Computed values

We ran RPBE on diffusion of Ru in bulk bcc Mo (remark: the same calculation in r2SCAN missed its lab check) and found that its substitutional ruthenium energy relative to the most stable ruthenium state there is 0.00 eV and its energy of the Ru_Mo–V_Mo pair relative to the most stable Ru state there is 2.41 eV.